Simulation summary

formula & symmetry & system & theory & remark & result \\
\hline
Si$_{5}$C$_{3}$Ge$_{2}$(100) surface & #5 & 15.3 Å thick layer & HSE06 & doubtful: the cells may differ in a second way, such as a distortion that only some of them made, so their differences needn't come from the stated change & calculated E$_{g}$ 0.88 eV \\
trigonal Te(0001) surface & #152 & 15.9 Å thick layer & PBE & - & specific surface energy 0.35 J/m2 \\